Crystal  Space group  Method  Bulk modulus [GPa]
Ru<sub>3</sub>Rh  P-6m2, No. 187  MACE-MPA-0 (machine-learned potential)  337